Calculated properties

| Compound | Symmetry | Theory | Result |
|---|---|---|---|
| orthorhombic NaAgHgCl4 | No. 74 | r²SCAN+rVV10 shifted to the HSE06 gap | refractive index at 589 nm (along a) 2.06; refractive index at 589 nm (along b) 2.19; refractive index at 589 nm (along c) 1.96 |
| orthorhombic Sr2InN2 | No. 64 | r²SCAN | electrons per atom (filled shells, In 5s) 1.1; band centre from the Fermi level (filled shells, In 5s) -5.42 eV; electrons per atom (filled shells, In 5p) 1.7; band centre from the Fermi level (filled shells, In 5p) -2.35 eV; electrons per atom (filled shells, N 2p) 4.5; band centre from the Fermi level (filled shells, N 2p) -1.19 eV |
| C18H12CrN3O2 | P-1 | r²SCAN+rVV10 | energy above hull 242 meV/atom; cohesive energy 5.41 eV/atom; density 1.68 g/cm³ |
| hexagonal Rb2OsO3 | No. 176 | r²SCAN+rVV10 shifted to the HSE06 gap | refractive index at long wavelengths 1.74; electronic permittivity 3.04; refractive index at 589 nm 1.78; birefringence at long wavelengths 0.089; birefringence at 589 nm 0.090; Abbe number 26 |
| ScAgGaSn | Pmmm | r²SCAN | elastic constant (C44) 50.6 GPa; elastic constant (C55) 38.9 GPa; elastic constant (C66) 41.7 GPa |
| monoclinic TlCoCrSe3 | No. 11 | HSE06 | calculated least direct gap 1.04 eV; calculated band gap with spin-orbit coupling 0.84 eV |
| monoclinic TlMgMnCl5 | No. 15 | r²SCAN+U+rVV10 | mean Bader charge (Tl) 0.78 e; mean Bader charge (Mg) 1.75 e; mean Bader charge (Mn) 1.42 e; mean Bader charge (Cl) -0.79 e |
| cubic neptunium dioxide | No. 225 | r²SCAN+U | site moments (Np) 2.70 μB |